Calculated properties

C14 ZrOs2 was studied in PBEsol, where its average DOS within approximately ±0.4 eV of the Fermi level equals 0.889 states/eV per atom.